{"compound": "niobium cobalt boride NbCo3B2", "space_group": "P6/mmm, no. 191", "method": "r²SCAN", "electronic density of states near the Fermi level (within about 0.2 eV) [states/eV per atom]": 0.471}
{"compound": "beryllium zinc selenide BeZnSe2", "space_group": "Cm, no. 8", "system": "+1.6% uniaxial deformation along [010], cell otherwise fixed", "method": "r²SCAN", "electron effective mass [m0]": 0.19}